Formula, Symmetry, Case, Theory, Remark, Result, observed
In2S3, R-3c, "(0001) surface, 8.7 Å film", LDA, -, calculated band gap 1.66 eV, "bulk In2S3 (β, I41/amd): band gap = 2.0 eV"
As4S3Se3, Cm, -, PBEsol+D3(BJ), doubtful: it includes the strain energy of another functional's geometry, formation energy -0.17 eV atom⁻¹, -
BaNaCuO2, C2/c, -, PBE, doubtful, average electron effective mass 0.80 mₑ, -
karelianite (vanadium trioxide), -, "(0001) facet, thickness t = 7.1 Å", SevenNet-l3i5 (machine-learned potential), -, γ_surf 1.29 J/m^2, -
ScInGa2O6, R3, "Cd substituting for Ga (site 1 of 2), 1 in 8", PBEsol, -, substitution energy E_sub 4.20 eV, -
BeCdSn2P4, "I-4, no. 82", -, PBE, -, formation energy -0.16 eV atom⁻¹, -
NbMoSe4, "P-6m2, no. 187", "Sb substitutional on Se (next to 3 Mo), 25% Sb doping", rev-vdW-DF2, -, cell length a 3.400 Å; average distance from the dopant site to its 3 nearest neighbors 2.827 Å; lattice volume change on a per-atom basis 1.609 %, -
Sn3Se2S4, "P-1, no. 2", "2D sheet, 2-layer-thick film", PBE+D3(BJ), -, E_vac − E_CBM 5.23 eV, -
ZrTiSi2, "P2_1/m, no. 11", "Ta substitutional on Zr, 12.5% Ta doping", LDA, -, cell length a 5.092 Å; unit-cell parameter b 3.667 Å; length of lattice vector c 6.660 Å; average distance from the dopant site to its 7 nearest neighbors 2.656 Å; lattice volume change on a per-atom basis -1.071 %, -
cubic cerium(IV) oxide, -, -, HSE06, -, calculated largest energy gap near the Fermi level 3.602 eV; calculated energy of the lowest unoccupied state relative to the highest occupied state 3.602 eV, band gap = 3.19 eV
Ti2AlN, P63/mmc, "neutral N vacancy, 32-atom cell", PBE, -, average outward movement of the atoms coordinating the defect site 0.057 Å; largest displacement of a host atom 0.058 Å, -
Al2CS, "R3m, no. 160", -, PET-MAD-S 1.6 (machine-learned potential), -, volume per atom 15.3 Å³ per atom, -
Mo2WAl, Imm2, -, r2SCAN, -, volume per atom 15.5 Å³ per atom, -
silicon dioxide, -, "(0001) thin film, thickness t ≈ 7 Å", PBEsol+D3(BJ), -, IP 8.46 eV, -
Ta2PdS6, "C2/m, no. 12", "2D sheet, 2-layer-thick film", PBE+D3(BJ), -, cleavage energy Ecl 0.55 J/m^2, -
Pt2GeSi, "P2_1/m, no. 11", -, SevenNet-0 (machine-learned potential), -, GH 12.36 GPa; Young's modulus E in the Hill approximation 35.83 GPa; polycrystalline Poisson's ratio ν (Hill average) 0.450; longitudinal sound velocity vl (polycrystalline) 3.296 km/s; aggregate shear-wave velocity VS 0.994 km/s; Debye temperature from elastic wave velocities 133.0 K, -
Pt3In5Ga, I-4m2, "(100) surface, 6.8 Å film", AM05, -, work function 4.13 eV, -
Ba4Cl5F3, "Pm, no. 6", -, SevenNet-0 (machine-learned potential), -, formation energy -3.08 eV atom⁻¹, -
Ti3WCN, "Imm2, no. 44", -, r2SCAN, -, DOS near EF (about ±0.4 eV) 0.458 states/eV per atom, -
BeFeNiSi, -, "(110) thin film, thickness ≈ 8 Å, Zn substituted for the outermost Be", PBEsol, doubtful, net spin moment 0.10 μB/atom, -
ScGaZnO4, R3m, "(11-20) surface, 4.9 Å film", r2SCAN, -, E_vac − E_CBM 2.94 eV, -
MnCo2Au, Pmm2, -, PBE, -, cell length a 2.999 Å; unit-cell parameter b 3.068 Å; length of lattice vector c 5.867 Å; mass density 11.37 g cm⁻³; ⟨dNN⟩ 2.519 Å; smallest interatomic separation 2.421 Å, -
MgAl2SiO6, "P-3m1, no. 164", "Ga substitutional on Mg, site fraction 1/4", PBE+D3(BJ), -, calculated largest energy gap near the Fermi level 3.081 eV; calculated energy of the lowest unoccupied state relative to the highest occupied state 0.000 eV, -
trititanium aluminide, "P6_3/mmc, no. 194", with -2.25% equibiaxial strain applied parallel to (0001), PBEsol, -, cell length a 5.555 Å; length of lattice vector c 4.660 Å, "unstrained Ti3Al (α2, D0_19, P63/mmc): a = 5.8 Å"
TaFe, "Pm-3m, no. 221", -, LDA, -, net spin moment 0.46 μB/atom, -
HfZr2CN2, "Immm, no. 71", "(001) facet, thickness t = 9.8 Å", r2SCAN, -, work function 2.28 eV, -
ferruccite (sodium fluoborate), -, "(001) facet, thickness t = 3.4 Å", HSE06@PBE, -, calculated minimum direct energy gap 9.919 eV, -
InGaS2, P-6m2, "neutral S vacancy (next to 3 In), 32-atom cell, from the pure elements", PET-OMat-S+D3(BJ) (machine-learned potential), -, defect formation energy 2.16 eV, -
Li4SSe, "R-3m, no. 166", "(11-20) facet, thickness t = 8.3 Å", revTPSS, -, calculated minimum direct energy gap 3.579 eV, -
dhcp lanthanum, -, "(0001) facet, thickness t = 6.1 Å", PBE, -, ⟨dNN⟩ 3.558 Å; slab thickness between the outermost nuclei 2.814 Å; smallest interatomic separation 3.558 Å, -
LiAgF2, "I-42d, no. 122", "(110) facet, thickness t = 5.5 Å", PBE, -, IP 6.23 eV, -
Cs2SnBr2I4, "Imm2, no. 44", "(110) facet, thickness t = 20.6 Å", HSE06@PBE, -, IP 6.42 eV, -